Computed values

r2SCAN meta-GGA run on ZnSr2Si in P2_1/m, monoclinic finished: ε2^inter(0.5 eV) = 13, ε2^inter(0.75 eV) = 13, ε2^inter(1 eV) = 15, ε2^inter(1.25 eV) = 21, ε2^inter(1.5 eV) = 27, ε2^inter(2 eV) = 14
r²SCAN+rVV10 run on ZnSrSb2 in P4/nmm, tetragonal finished: ε2^inter(3 eV) = 22, ε2^inter(5 eV) = 8.6
r2SCAN meta-GGA run on Sr2NiCuAl4 in Amm2 finished: ε2^inter(0.5 eV) = 58, ε2^inter(0.75 eV) = 45, ε2^inter(1 eV) = 21, ε2^inter(1.25 eV) = 15, ε2^inter(1.5 eV) = 13, ε2^inter(2 eV) = 10
r2SCAN meta-GGA run on Sn2ZnPdBa in I-4m2, tetragonal finished: ε2^inter(0.5 eV) = 48, ε2^inter(0.75 eV) = 18, ε2^inter(1 eV) = 12, ε2^inter(1.25 eV) = 8.5, ε2^inter(1.5 eV) = 10, ε2^inter(2 eV) = 18
r2SCAN meta-GGA run on ordered Ta1.5Nb1.5B2 in Amm2, orthorhombic finished: ε2^inter(3 eV) = 18, ε2^inter(5 eV) = 13
r2SCAN meta-GGA run on Ga2Zn3Y3 in Cmcm, orthorhombic finished: ε2^inter(0.5 eV) = 52, ε2^inter(0.75 eV) = 49, ε2^inter(1 eV) = 36, ε2^inter(1.25 eV) = 31, ε2^inter(1.5 eV) = 26, ε2^inter(2 eV) = 16
r2SCAN meta-GGA run on AuPt3Y4 in Pmm2, orthorhombic finished: ε2^inter(3 eV) = 11, ε2^inter(5 eV) = 7.4
r2SCAN meta-GGA run on InZnPd in I4/mmm, tetragonal finished: ε2^inter(3 eV) = 11, ε2^inter(5 eV) = 5.7
r2SCAN meta-GGA run on YAu2ZnAl2 in P-3m1 finished: ε2^inter(0.5 eV) = 43, ε2^inter(0.75 eV) = 36, ε2^inter(1 eV) = 24, ε2^inter(1.25 eV) = 21, ε2^inter(1.5 eV) = 27, ε2^inter(2 eV) = 15
r2SCAN meta-GGA run on PtIrTi2 in P4/mmm, tetragonal finished: ε2^inter(3 eV) = 20, ε2^inter(5 eV) = 12
r2SCAN meta-GGA run on Cu2RuSc3 in Cmmm, orthorhombic finished: ε2^inter(3 eV) = 9.2, ε2^inter(5 eV) = 9.8
r2SCAN meta-GGA run on Pd6Sr2Ge3 in P-62m, hexagonal finished: ε2^inter(3 eV) = 12, ε2^inter(5 eV) = 4.7
r²SCAN+rVV10 run on Y4PtTe3 in Cmmm finished: ε2^inter(0.5 eV) = 40, ε2^inter(0.75 eV) = 22, ε2^inter(1 eV) = 11, ε2^inter(1.25 eV) = 6.2, ε2^inter(1.5 eV) = 4.9, ε2^inter(2 eV) = 5.4
r2SCAN meta-GGA run on GaZn4Au3Ba2 in P-4m2, tetragonal finished: ε2^inter(3 eV) = 6.1, ε2^inter(5 eV) = 6.1
r2SCAN meta-GGA run on CuLaCaGe in F-43m, cubic finished: ε2^inter(3 eV) = 9.7, ε2^inter(5 eV) = 6.9
r2SCAN meta-GGA run on AlAuNi2 in P4/mmm, tetragonal finished: ε2^inter(3 eV) = 7.1, ε2^inter(5 eV) = 6.4